{"compound": "trigonal NbMoW2S8", "space_group": "P3m1", "method": "optB88-vdW", "remark": "doubtful", "D(E) averaged from about 0.4 eV below to about 0.4 eV above EF [states/eV per atom]": 0.189}
{"compound": "monoclinic Ta7ZrC8", "space_group": "P2/m", "system": "external pressure of 2.5 GPa", "method": "DFT-PBEsol", "D(E) averaged from about 0.4 eV below to about 0.4 eV above EF [states/eV per atom]": 0.309}
{"compound": "orthorhombic Ga5SbAs6", "space_group": "Pmm2", "method": "revPBE+D3", "D(E) averaged from about 0.4 eV below to about 0.4 eV above EF [states/eV per atom]": 0.183}
{"compound": "Zr2Ta", "space_group": "P3m1", "method": "DFT-PBEsol", "D(E) averaged from about 0.4 eV below to about 0.4 eV above EF [states/eV per atom]": 1.478}
{"compound": "hexagonal copper monoxide", "space_group": "P63/mmc", "method": "DFT (LDA)", "remark": "doubtful", "D(E) averaged from about 0.4 eV below to about 0.4 eV above EF [states/eV per atom]": 0.903}
{"compound": "orthorhombic Ta3Zr2HfN6", "space_group": "Pmm2", "method": "DFT-PBEsol", "D(E) averaged from about 0.4 eV below to about 0.4 eV above EF [states/eV per atom]": 0.368}
{"compound": "orthorhombic CrWNb2N4", "space_group": "Pmm2", "method": "LAK", "D(E) averaged from about 0.4 eV below to about 0.4 eV above EF [states/eV per atom]": 0.275, "spin polarisation of the electronic states near the Fermi level [%]": 73.85, "largest local magnetic moment (spin contribution) [μ_B]": 2.407}
{"compound": "orthorhombic Hf3PbSe8", "space_group": "Cmmm", "system": "uniaxially strained by -1.5% along [010]", "method": "DFT-PBEsol", "D(E) averaged from about 0.4 eV below to about 0.4 eV above EF [states/eV per atom]": 0.423, "strain energy Es [meV atom⁻¹]": 1.968, "uniaxial tensile stress (negative in compression) [GPa]": -1.498}
{"compound": "orthorhombic MoW2TaSe8", "space_group": "Pmm2", "system": "(010) biaxial strain, ε = -1%", "method": "GFN1-xTB (tight binding)", "D(E) averaged from about 0.4 eV below to about 0.4 eV above EF [states/eV per atom]": 0.291, "strain energy Es [meV atom⁻¹]": 2.254, "mean in-plane stress σ∥ (positive = tensile) [GPa]": -1.898}
{"compound": "monoclinic VHfO4", "space_group": "Pc", "system": "(001) biaxial strain, ε = +2%", "method": "DFT-PBEsol", "D(E) averaged from about 0.4 eV below to about 0.4 eV above EF [states/eV per atom]": 0.361, "spin polarisation of the electronic states near the Fermi level [%]": 97.93, "largest local magnetic moment (spin contribution) [μ_B]": 0.773, "strain energy Es [meV atom⁻¹]": 8.850, "mean in-plane stress σ∥ (positive = tensile) [GPa]": 6.952}
{"compound": "westerveldite (iron monoarsenide)", "method": "LAK", "remark": "doubtful: the average over energy may be far from the value at the Fermi level itself, and can even change the other way", "D(E) averaged from about 0.4 eV below to about 0.4 eV above EF [states/eV per atom]": 0.165}
{"compound": "monoclinic IrRu3O8", "space_group": "C2/m", "method": "DFT-PBEsol", "D(E) averaged from about 0.4 eV below to about 0.4 eV above EF [states/eV per atom]": 0.547}